Computed values

## Na2AcYSe4 (P2/m, #10)
TPSS results
theoretical largest E_g near the Fermi energy: 2.147 eV
theoretical E_LUMO − E_HOMO: 2.147 eV